| crystal | space group | case | functional | remark | magnetization M [Bohr magnetons per atom] |
|---|---|---|---|---|---|
| Cl2CoO8 | R-3, rhombohedral | - | HSE06 | - | 0.27 |
| Al2Co3Mg | - | slab cut parallel to the (110) plane, thickness of about 8 Å, with substitution of the outermost Al by Ga | r2SCAN | - | 0.67 |
| CoPt2W(100) surface | I4/mmm, tetragonal | 7.5 Å thick | PBEsol | - | 0.28 |
| Ta2NbVN4 | P-6m2 | (11-20) surface, 5.8 Å film | LDA | - | 0.09 |
| SrNi2F6 | C2/m | - | DD-RSH-CAM | - | 0.44 |
| NiCu5 | P-3m1 | (11-20) surface, 3.8 Å film | r2SCAN | - | 0.11 |
| CuSiSm(11-20) surface | P63/mmc, hexagonal | 4.1 Å thick | PBEsol | - | 1.88 |
| Nb2Cu3Al | P63/mmc | (10-10) surface, 4.3 Å film | PBEsol | - | 0.00 |
| Sr2FeNbO6 (strontium iron niobate) | P21/c, monoclinic | (010) face, 11.1 Å thick | GAM | not the ground state | 0.50 |
| Fe2Ni5Pt | Pbam, orthorhombic | - | r2SCAN | - | 1.28 |
| Ga2GdPd2Si | Cmmm, orthorhombic | - | optB88-vdW+U | - | 1.18 |
| F6MnPt | R-3, rhombohedral | - | HSE12s | not the ground state | 0.62 |
| B4OsPu(010) surface | Cmmm, orthorhombic | 14.1 Å thick | PBEsol | not the ground state | 0.72 |
| Br5Cs2MoO | I4mm, tetragonal | - | HSE06 | - | 0.11 |
| Li2MnTeO6 | C2 | (100) surface, 9.5 Å film | HISS | - | 0.30 |
| Cs2MnO4Rb(100) surface | Imm2, orthorhombic | 15.7 Å thick | HSE06 | - | 0.25 |